DFT results

At the r2SCAN+U level, PtMnI₆ (space group P312, no. 149) shows a mean atomic volume of 39.5 Å³/atom.